DFT results

According to r2SCAN, ordered CdSn0.5Ge0.5As2 [P1, no. 1] has an E_f of -0.1 eV/atom.
According to PET-OMat-S+D3(BJ) (machine-learned potential), W2S3Se [Pmn21] has a cell volume per atom of 18 Å3/atom.
According to PBE, TaV2C3 (tantalum vanadium carbide) [P-6m2, no. 187] has a cell volume per atom of 12 Å3/atom.
According to PBEsol, Ti2Hf3Nb2C7 (titanium hafnium niobium carbide) [Imm2, no. 44] (under an applied pressure of 10 GPa) has a cell volume per atom of 11 Å3/atom.
At the SevenNet-l3i5 (machine-learned potential) level, Na3TaNb2O9 (sodium tantalum niobium oxide) [P-3m1, no. 164] shows a cell volume per atom of 13 Å3/atom.
According to PBE, the Mo-Ru compound MoRu3 [P-6m2, no. 187] has an a of 2.744 Å, a lattice constant c of 8.740 Å, a theoretical density of 11.63 g/cc and an average distance from each atom to its closest neighbor of 2.680 Å.
At the PBE+U level, ordered Na0.75Li0.25NiF3 [Pm, no. 6] shows an a of 5.342 Å, a b lattice parameter of 7.727 Å, a lattice constant c of 5.537 Å and a conventional unit-cell parameter β of 90.10 degrees.
According to PBEsol, chalcopyrite ZnSiAs2 [I-42d] (-2% biaxial strain in the (100) plane) has a cell volume per atom of 21 Å3/atom.
According to PBEsol, As4Au4Co4LaY [Pm, no. 6] has an E_f of -0.3 eV/atom.
According to PBE+D4, GaSTeTl [Pm, no. 6] has a hole eff. mass (directional harmonic avg.) of 0.902 m0.
According to r2SCAN+D3(BJ), ordered WReS0.5Se3.5 [Pm, no. 6] (uniaxially strained by +1.2% along [100]) has an a of 5.788 Å, a b lattice parameter of 3.230 Å, a lattice constant c of 12.97 Å, a theoretical density of 9.075 g/cc, an average distance from each atom to its closest neighbor of 2.475 Å and a shortest S–neighbor distance in the first coordination shell of 2.360 Å.
According to PBE, InBN2 [R3m] has a cell volume per atom of 11 Å3/atom.
At the MACE-MPA-0 (machine-learned potential) level, the Ni-Ag compound NiAg [R-3m, no. 166] shows an E_f of 0.3 eV/atom.
At the r2SCAN level, GePt4V [P-6m2, no. 187] (biaxial ε_∥ = -1.2%, (0001) plane) shows a magnetic moment per atom of 0.3 μB/atom.
According to MACE-MPA-0 (machine-learned potential), WVSb2 [P-6m2] (remark: doubtful: it relaxed to a cell whose proportions differ from the given one's by over 8%) has a cell volume per atom of 19 Å3/atom.
At the PBE level, C2SiTi [Cm, no. 8] (remark: without LO-TO splitting) shows a top zone-centre optical mode of 827 1/cm.
At the PBE+D3(BJ) level, ordered MoSe1.5Te0.5 [P3m1, no. 156] shows a lowest q = 0 optical phonon frequency ν_opt (minus sign if imaginary) of 31.11 1/cm.
According to PBE+U, Bi2CrNiO6 (bismuth chromium nickel oxide) [C2/c, no. 15] has a cell volume per atom of 12 Å3/atom.
At the PBEsol level, aluminium niobate [P-4m2, no. 115] shows an E_f of -2.7 eV/atom.
According to GFN1-xTB (tight binding), WPtS4 (tungsten platinum sulfide) [P-6m2, no. 187] (biaxial ε_∥ = +2%, (0001) plane) has a DOS within ~0.2 eV of E_F of 0.598 states/eV per atom, a strain energy of 3.392 meV/atom and a direction-averaged in-plane stress σ_ip (positive for tension) of 1.922 GPa.
According to PBEsol, macedonite (lead titanium oxide) (biaxial ε_∥ = +1.6%, (001) plane) has a theoretical energy band gap of 1.6 eV.
At the PBE+SOC level, TlAuSe (thallium gold selenide) [P4/mmm, no. 123] (under an applied pressure of 15 GPa) shows a DOS within ~0.2 eV of E_F of 0.373 states/eV per atom.
According to PBE+D3(BJ), ReSTe [R3m, no. 160] (biaxial ε_∥ = +1%, (0001) plane) has a DOS within ~0.2 eV of E_F of 0.749 states/eV per atom, a mean carrier speed at the Fermi energy of 3.188 10⁵ m/s, a strain energy of 1.504 meV/atom and a direction-averaged in-plane stress σ_ip (positive for tension) of 1.247 GPa.
According to r2SCAN, InGaAsSb [Pm] has an a of 7.499 Å, a b lattice parameter of 4.327 Å, a lattice constant c of 7.524 Å, a theoretical density of 5.500 g/cc, an average distance from each atom to its closest neighbor of 2.585 Å and a conventional unit-cell parameter β of 109.5 degrees.